First-principles data

- Sn2GeS2Se4 in P3m1, neutral H interstitial, 36-atom cell, from the pure elements: HSE06+D3(BJ) (remark: doubtful: it includes the strain energy of another functional's geometry) formation enthalpy -0.1 eV
- Sr2ZnGeN in P-1, neutral point defect V_Ge, pure-element reservoirs, 30-atom supercell: r2SCAN+SOC (remark: doubtful: it includes the strain energy of another functional's geometry) formation enthalpy 0.3 eV